1. SiO2/4H-SiC (polar faces), added P atom (bonded to 3 C at 1.89 to 1.91 Å; 0.6 Å into the 4H-SiC from the interface at the Si face (0001) of 4H-SiC) at a Si dangling bond (backed by three C) with P in place of the Si (charge 0; 0.6 Å into the 4H-SiC from the interface at the Si face (0001) of 4H-SiC) in a stack: r²SCAN ΔSCF on HSE06 geometries (remark: atoms' shifts narrowly missed their lab check; one small model of the interface) core-level P 2p3/2 binding energy (from the valence band maximum of 4H-SiC, calibrated to one measured line) 128.82 eV